compound	symmetry	case	functional	remark	result	measured
monoclinic Sc4In2Al3GaN10	No. 8	-	PBEsol	doubtful	effective mass of electrons 0.39 m_e	-
orthorhombic YbH2(110) surface	No. 62	5.9 Å thick layer	HSE06	4f levels left out	IP 5.1 eV	-
orthorhombic FeNiB2(100) surface	No. 31	9.2 Å thick layer	LDA	doubtful	work function 5.3 eV	-
CdHgS2	R3m	(11-20) surface, 8.4 Å film	Stillinger-Weber (force field)	-	γ_surf 0.8 J/m2	-
Cu3Au-type PtNi3(111) surface	-	6.3 Å thick layer	MEAM (force field)	-	γ_surf 1.6 J/m2	-
trigonal GaAl2N3	No. 156	neutral Al monovacancy (site 2 of 4), simulation box of 48 atoms	PBEsol	-	total spin magnetic moment of the cell 2.982 μB; largest single-site spin moment (m_max) 0.239 μB	-
Al	-	(111) film, about 12 Å thick, with Sb for the outermost Al	revPBE	doubtful: the k-mesh, or the interpolation on it, may be too coarse	D(E) averaged from about 0.2 eV below to about 0.2 eV above EF 0.411 states/eV per atom	-
monoclinic Cu3In2AlO6(100) surface	No. 12	10.1 Å thick layer	PBEsol	-	γ_surf 1.2 J/m2	-
cubic VMn(110) surface	No. 221	11.9 Å thick layer	LDA	doubtful	mean nearest-neighbour distance 2.390 Å; extent of the slab's atomic coordinates along the surface normal 9.913 Å; minimum nearest-neighbour distance 2.314 Å	-
2H-MoS2	No. 194	Bi substituting for Mo, on 1 of 8 sublattice sites	PBE+D3(BJ)	-	substitution energy 6.3 eV	-
trigonal Bi3Te2Se	No. 156	neutral Bi monovacancy (site 4 of 6), simulation box of 36 atoms	PBE+D3(BJ)	-	mean outward displacement of first-shell atoms from the defect site -0.033 Å; maximum atomic displacement in the host lattice 0.218 Å	-
orthorhombic InS	-	neutral In monovacancy, simulation box of 32 atoms	LDA	doubtful	calculated largest spacing between adjacent energy levels near the Fermi level 0.499 eV; calculated energy gap between occupied and unoccupied states 0.000 eV	undoped InS (β, orthorhombic, Pnnm): band gap = 2.07 eV (indirect)
rhombohedral GeBiSbTe4	No. 160	nanosheet, 1L	optB86b-vdW	doubtful: it includes the strain energy of another functional's geometry	E_form -0.1 eV/atom	-
rhombohedral Y2GeI2	No. 166	nanosheet, 2L	LDA	-	IP 4.7 eV	-
monoclinic ordered Sn0.25Ge1.75C	No. 8	Ga substituting for C (site 2 of 4), dopant: Ga, 8.33%	PBE	-	D(E) averaged from about 0.4 eV below to about 0.4 eV above EF 0.109 states/eV per atom	-
triclinic SnSiGeO6	No. 1	-	r2SCAN	-	effective mass of electrons 0.48 m_e	-